Calculated properties

orthorhombic ordered KIn$_{0.5}$Ga$_{0.5}$Sn$_2$ (101) surface (No. 19); r2SCAN+rVV10; surface energy σ 0.63 J/m^2
ZnNi2SeO6 (Cm); r2SCAN+U; maximum magnetic moment on an individual atom 1.67 μB; μ_0M_s 0.00 T; energy gain of the FM state over the most stable alternative spin configuration -6.8 meV per magnetic atom
Hg2CdSeS2 (Cmc21); r2SCAN+rVV10 with independent particles and HSE06's gap, where absorption reaches 1 per μm; absorption onset (α = 1 μm⁻¹) 0.87 eV
trigonal LuAlTeO$_6$ (No. 149), temperature: 300; Boltzmann equation in r2SCAN; isotropic average of the lattice thermal conductivity at 300 K at the r2SCAN level 13.1 W/(m K); minimum principal component of κ$_{ph}$(300 K) from the BTE at the r²SCAN level 11.45 W/(m K); max-to-min anisotropy ratio of the phonon thermal conductivity at 300 K from r²SCAN BTE calculations 1.22; average frequency-normalised phonon linewidth at 300 K (Boltzmann transport, r2SCAN) 0.81 %; fractional contribution of intermode tunnelling to κ$_{ph}$ at T = 300 K from the phonon Boltzmann equation in r2SCAN 1.10 %
rhombohedral CdNiMn$_2$O$_6$ (No. 146); r2SCANh; volume 10.2 Å3/atom
TaBO4 (I41/amd), temperature: 300; Boltzmann equation in r2SCAN; isotropic average of the lattice thermal conductivity tensor at 300 K (Boltzmann transport, r2SCAN meta-GGA) 46.06 W/(m K); lowest directional κ$_L$ at 300 K (r2SCAN) 43.1 W/(m K); max-to-min anisotropy ratio of the phonon thermal conductivity at 300 K from r²SCAN BTE calculations 1.20; average frequency-normalised phonon linewidth at 300 K (Boltzmann transport, r2SCAN) 0.65 %; fractional contribution of intermode tunnelling to κ$_{ph}$ at T = 300 K from the phonon Boltzmann equation in r2SCAN 0.99 %
rhombohedral La$_2$Cd$_{17}$ (No. 166); r2SCAN; calculated bandgap 0.00 eV
SrPd3Ag2 (P6/mmm); r2SCAN; ratio of the second-largest to the largest principal plasma energy 0.85; flat-surface solar absorptance 42 %; light transmittance τ$_v$ of a layer of thickness 10 nm under daylight illumination 28 %; −ε′/ε″ (350 nm) 0.34; R(350 nm) 47 %; difference in %R between polarizations (λ = 350 nm) 11 points